Relaxed structures from a DFT study of these cases, among others:
- a bilayer of H-WSeTe (Se-W-Te from the bottom) on H-WSeTe (Te-W-Se from the bottom) in AbA BaB stacking; sites lettered from the bottom, anions in capitals
- a bilayer of H-WSeTe (Se-W-Te from the bottom) on H-WSeTe (Te-W-Se from the bottom) in AbA CbC stacking; sites lettered from the bottom, anions in capitals
- a bilayer of H-WSeTe (Se-W-Te from the bottom) on H-WSeTe (Te-W-Se from the bottom) midway between AbA BaB and AbA CbC stacking; sites lettered from the bottom, anions in capitals
- a bilayer of H-WSeTe (Se-W-Te from the bottom) on H-WSeTe (Te-W-Se from the bottom) in AbA AcA stacking; sites lettered from the bottom, anions in capitals
- a bilayer of H-WSeTe (Se-W-Te from the bottom) on H-WSeTe (Te-W-Se from the bottom) sliding from AbA BaB to AbA CbC stacking; sites lettered from the bottom, anions in capitals
- a bilayer of H-WSeTe (Se-W-Te from the bottom) on H-WSeTe (Te-W-Se from the bottom) with its upper layer shifted 1/6 of the cell's long diagonal from AbA AcA stacking; sites lettered from the bottom, anions in capitals
- a bilayer of H-WSeTe (Se-W-Te from the bottom) on H-WSeTe (Te-W-Se from the bottom) with its upper layer shifted 5/12 of the cell's long diagonal from AbA AcA stacking; sites lettered from the bottom, anions in capitals
- a bilayer of H-WSeTe (Se-W-Te from the bottom) on H-WSeTe (Te-W-Se from the bottom) with its upper layer shifted 7/12 of the cell's long diagonal from AbA AcA stacking; sites lettered from the bottom, anions in capitals

They can include metastable forms, forms that only their symmetry keeps from distorting, and reference structures, such as a clean host or a free molecule. Many lattices were held, and may come from another functional.

A free-standing sheet (2 Se, 2 Te and 2 W atoms), relaxed in r2SCAN+rVV10:
6
Lattice="2.9611 -1.7096 0 2.9611 1.7096 0 0 0 25" pbc="T T F"
Te 0 0 7.115
W 1.974 0 8.972
Se 0 0 10.587
Se 0 0 14.413
W 3.948 0 16.028
Te 0 0 17.885

A free-standing sheet (2 Se, 2 Te and 2 W atoms), relaxed in r2SCAN+rVV10 with the layers' lateral shift held:
6
Lattice="2.9611 -1.7096 0 2.9611 1.7096 0 0 0 25" pbc="T T F"
Te 0.003 0 7.245
W 1.974 0 9.102
Se 5.919 0 10.717
Se 0.99 0 14.283
W 4.935 0 15.898
Te 0.984 0 17.755

A free-standing sheet (2 Se, 2 Te and 2 W atoms), relaxed in r2SCAN+rVV10:
6
Lattice="2.9611 -1.7096 0 2.9611 1.7096 0 0 0 25" pbc="T T F"
Te 0 0 7.414
W 1.974 0 9.271
Se 0 0 10.887
Se 1.974 0 14.113
W 0 0 15.729
Te 1.974 0 17.586

A free-standing sheet (2 Se, 2 Te and 2 W atoms), relaxed in r2SCAN+rVV10 with the layers' lateral shift held:
6
Lattice="2.9611 -1.7096 0 2.9611 1.7096 0 0 0 25" pbc="T T F"
Te 5.92 0 7.385
W 1.974 0 9.242
Se 0.001 0 10.857
Se 2.466 0 14.143
W 0.493 0 15.758
Te 2.469 0 17.615

A free-standing sheet (2 Se, 2 Te and 2 W atoms), relaxed in r2SCAN+rVV10 with the layers' lateral shift held:
6
Lattice="2.9611 -1.7096 0 2.9611 1.7096 0 0 0 25" pbc="T T F"
Te 5.921 0 7.361
W 1.975 0 9.218
Se 0 0 10.833
Se 2.961 0 14.167
W 0.987 0 15.782
Te 2.962 0 17.639

A free-standing sheet (2 Se, 2 Te and 2 W atoms), relaxed in r2SCAN+rVV10 with the layers' lateral shift held:
6
Lattice="2.9611 -1.7096 0 2.9611 1.7096 0 0 0 25" pbc="T T F"
Te 0.001 0 7.377
W 1.974 0 9.234
Se 5.921 0 10.849
Se 3.456 0 14.151
W 1.48 0 15.766
Te 3.454 0 17.623

A free-standing sheet (2 Se, 2 Te and 2 W atoms), relaxed in r2SCAN+rVV10:
6
Lattice="2.9611 -1.7096 0 2.9611 1.7096 0 0 0 25" pbc="T T F"
Te 0 0 7.407
W 1.974 0 9.265
Se 0 0 10.878
Se 3.948 0 14.122
W 1.974 0 15.735
Te 3.948 0 17.593

A free-standing sheet (2 Se, 2 Te and 2 W atoms), relaxed in r2SCAN+rVV10 with the layers' lateral shift held:
6
Lattice="2.9611 -1.7096 0 2.9611 1.7096 0 0 0 25" pbc="T T F"
Te 5.919 0 7.234
W 1.974 0 9.091
Se 0.003 0 10.706
Se 4.932 0 14.294
W 2.961 0 15.909
Te 4.938 0 17.766

A free-standing sheet (2 Se, 2 Te and 2 W atoms), relaxed in rev-vdW-DF2:
6
Lattice="2.9562 -1.7068 0 2.9562 1.7068 0 0 0 25" pbc="T T F"
Te 0 0 7.119
W 1.971 0 8.996
Se 0 0 10.63
Se 0 0 14.37
W 3.942 0 16.004
Te 0 0 17.881

A free-standing sheet (2 Se, 2 Te and 2 W atoms), relaxed in rev-vdW-DF2 with the layers' lateral shift held:
6
Lattice="2.9562 -1.7068 0 2.9562 1.7068 0 0 0 25" pbc="T T F"
Te 0.003 0 7.245
W 1.971 0 9.122
Se 5.909 0 10.757
Se 0.988 0 14.243
W 4.927 0 15.878
Te 0.982 0 17.755

A free-standing sheet (2 Se, 2 Te and 2 W atoms), relaxed in rev-vdW-DF2:
6
Lattice="2.9562 -1.7068 0 2.9562 1.7068 0 0 0 25" pbc="T T F"
Te 0 0 7.418
W 1.971 0 9.294
Se 0 0 10.93
Se 1.971 0 14.07
W 0 0 15.706
Te 1.971 0 17.582

A free-standing sheet (2 Se, 2 Te and 2 W atoms), relaxed in rev-vdW-DF2 with the layers' lateral shift held:
6
Lattice="2.9562 -1.7068 0 2.9562 1.7068 0 0 0 25" pbc="T T F"
Te 5.911 0 7.391
W 1.971 0 9.267
Se 0.001 0 10.902
Se 2.462 0 14.098
W 0.492 0 15.733
Te 2.465 0 17.609

A free-standing sheet (2 Se, 2 Te and 2 W atoms), relaxed in rev-vdW-DF2 with the layers' lateral shift held:
6
Lattice="2.9562 -1.7068 0 2.9562 1.7068 0 0 0 25" pbc="T T F"
Te 5.912 0 7.362
W 1.971 0 9.239
Se 0 0 10.874
Se 2.956 0 14.126
W 0.985 0 15.761
Te 2.957 0 17.638

A free-standing sheet (2 Se, 2 Te and 2 W atoms), relaxed in rev-vdW-DF2 with the layers' lateral shift held:
6
Lattice="2.9562 -1.7068 0 2.9562 1.7068 0 0 0 25" pbc="T T F"
Te 0.001 0 7.383
W 1.971 0 9.26
Se 5.911 0 10.894
Se 3.45 0 14.106
W 1.478 0 15.74
Te 3.448 0 17.617

A free-standing sheet (2 Se, 2 Te and 2 W atoms), relaxed in rev-vdW-DF2:
6
Lattice="2.9562 -1.7068 0 2.9562 1.7068 0 0 0 25" pbc="T T F"
Te 0 0 7.415
W 1.971 0 9.293
Se 0 0 10.926
Se 3.942 0 14.074
W 1.971 0 15.707
Te 3.942 0 17.585

A free-standing sheet (2 Se, 2 Te and 2 W atoms), relaxed in rev-vdW-DF2 with the layers' lateral shift held:
6
Lattice="2.9562 -1.7068 0 2.9562 1.7068 0 0 0 25" pbc="T T F"
Te 5.91 0 7.238
W 1.971 0 9.115
Se 0.003 0 10.749
Se 4.924 0 14.251
W 2.956 0 15.885
Te 4.93 0 17.762

A free-standing sheet (2 Se, 2 Te and 2 W atoms), relaxed in optB86b-vdW:
6
Lattice="2.9535 -1.7052 0 2.9535 1.7052 0 0 0 25" pbc="T T F"
Te 0 0 7.115
W 1.969 0 8.992
Se 0 0 10.628
Se 0 0 14.372
W 3.938 0 16.008
Te 0 0 17.885

A free-standing sheet (2 Se, 2 Te and 2 W atoms), relaxed in optB86b-vdW with the layers' lateral shift held:
6
Lattice="2.9535 -1.7052 0 2.9535 1.7052 0 0 0 25" pbc="T T F"
Te 0.003 0 7.239
W 1.969 0 9.116
Se 5.904 0 10.752
Se 0.987 0 14.248
W 4.923 0 15.884
Te 0.981 0 17.761

A free-standing sheet (2 Se, 2 Te and 2 W atoms), relaxed in optB86b-vdW:
6
Lattice="2.9535 -1.7052 0 2.9535 1.7052 0 0 0 25" pbc="T T F"
Te 0 0 7.411
W 1.969 0 9.288
Se 0 0 10.924
Se 1.969 0 14.076
W 0 0 15.712
Te 1.969 0 17.589

A free-standing sheet (2 Se, 2 Te and 2 W atoms), relaxed in optB86b-vdW with the layers' lateral shift held:
6
Lattice="2.9535 -1.7052 0 2.9535 1.7052 0 0 0 25" pbc="T T F"
Te 5.905 0 7.382
W 1.969 0 9.26
Se 0.001 0 10.896
Se 2.46 0 14.104
W 0.492 0 15.74
Te 2.463 0 17.618

A free-standing sheet (2 Se, 2 Te and 2 W atoms), relaxed in optB86b-vdW with the layers' lateral shift held:
6
Lattice="2.9535 -1.7052 0 2.9535 1.7052 0 0 0 25" pbc="T T F"
Te 5.906 0 7.354
W 1.97 0 9.232
Se 0 0 10.867
Se 2.953 0 14.133
W 0.984 0 15.768
Te 2.954 0 17.646

A free-standing sheet (2 Se, 2 Te and 2 W atoms), relaxed in optB86b-vdW with the layers' lateral shift held:
6
Lattice="2.9535 -1.7052 0 2.9535 1.7052 0 0 0 25" pbc="T T F"
Te 0.001 0 7.372
W 1.969 0 9.25
Se 5.906 0 10.884
Se 3.447 0 14.116
W 1.476 0 15.75
Te 3.445 0 17.628

A free-standing sheet (2 Se, 2 Te and 2 W atoms), relaxed in optB86b-vdW:
6
Lattice="2.9535 -1.7052 0 2.9535 1.7052 0 0 0 25" pbc="T T F"
Te 0 0 7.403
W 1.969 0 9.282
Se 0 0 10.916
Se 3.938 0 14.084
W 1.969 0 15.718
Te 3.938 0 17.597

A free-standing sheet (2 Se, 2 Te and 2 W atoms), relaxed in optB86b-vdW with the layers' lateral shift held:
6
Lattice="2.9535 -1.7052 0 2.9535 1.7052 0 0 0 25" pbc="T T F"
Te 5.904 0 7.231
W 1.969 0 9.108
Se 0.003 0 10.744
Se 4.92 0 14.256
W 2.954 0 15.892
Te 4.925 0 17.769

A free-standing sheet (2 Se, 2 Te and 2 W atoms), relaxed in LDA:
6
Lattice="2.9122 -1.6814 0 2.9122 1.6814 0 0 0 25" pbc="T T F"
Te 0 0 7.154
W 1.941 0 9.018
Se 0 0 10.635
Se 0 0 14.365
W 3.883 0 15.982
Te 0 0 17.846

A free-standing sheet (2 Se, 2 Te and 2 W atoms), relaxed in LDA with the layers' lateral shift held:
6
Lattice="2.9122 -1.6814 0 2.9122 1.6814 0 0 0 25" pbc="T T F"
Te 0.003 0 7.298
W 1.941 0 9.161
Se 5.822 0 10.779
Se 0.973 0 14.221
W 4.854 0 15.839
Te 0.968 0 17.702

A free-standing sheet (2 Se, 2 Te and 2 W atoms), relaxed in LDA:
6
Lattice="2.9122 -1.6814 0 2.9122 1.6814 0 0 0 25" pbc="T T F"
Te 0 0 7.499
W 1.941 0 9.362
Se 0 0 10.982
Se 1.941 0 14.018
W 0 0 15.638
Te 1.941 0 17.501

A free-standing sheet (2 Se, 2 Te and 2 W atoms), relaxed in LDA with the layers' lateral shift held:
6
Lattice="2.9122 -1.6814 0 2.9122 1.6814 0 0 0 25" pbc="T T F"
Te 5.822 0 7.468
W 1.942 0 9.332
Se 0.002 0 10.951
Se 2.425 0 14.049
W 0.485 0 15.668
Te 2.429 0 17.532

A free-standing sheet (2 Se, 2 Te and 2 W atoms), relaxed in LDA with the layers' lateral shift held:
6
Lattice="2.9122 -1.6814 0 2.9122 1.6814 0 0 0 25" pbc="T T F"
Te 5.823 0 7.435
W 1.942 0 9.299
Se 0.001 0 10.917
Se 2.911 0 14.083
W 0.97 0 15.701
Te 2.914 0 17.565

A free-standing sheet (2 Se, 2 Te and 2 W atoms), relaxed in LDA with the layers' lateral shift held:
6
Lattice="2.9122 -1.6814 0 2.9122 1.6814 0 0 0 25" pbc="T T F"
Te 0 0 7.454
W 1.942 0 9.319
Se -0.001 0 10.936
Se 3.398 0 14.064
W 1.456 0 15.681
Te 3.397 0 17.546

A free-standing sheet (2 Se, 2 Te and 2 W atoms), relaxed in LDA:
6
Lattice="2.9122 -1.6814 0 2.9122 1.6814 0 0 0 25" pbc="T T F"
Te 0 0 7.492
W 1.941 0 9.357
Se 0 0 10.974
Se 3.883 0 14.026
W 1.941 0 15.643
Te 3.883 0 17.508

A free-standing sheet (2 Se, 2 Te and 2 W atoms), relaxed in LDA with the layers' lateral shift held:
6
Lattice="2.9122 -1.6814 0 2.9122 1.6814 0 0 0 25" pbc="T T F"
Te 5.823 0 7.283
W 1.942 0 9.147
Se 0.001 0 10.764
Se 4.852 0 14.236
W 2.912 0 15.853
Te 4.855 0 17.717

A free-standing sheet (2 Se, 2 Te and 2 W atoms), relaxed in r2SCAN+rVV10 with the layers' lateral shift held:
6
Lattice="2.9611 -1.7096 0 2.9611 1.7096 0 0 0 25" pbc="T T F"
Te 2.961 1.706 7.309
W 1.974 0 9.166
Se 2.961 -1.706 10.781
Se 2.961 0.424 14.219
W 0.987 0.427 15.834
Te 2.962 0.431 17.691
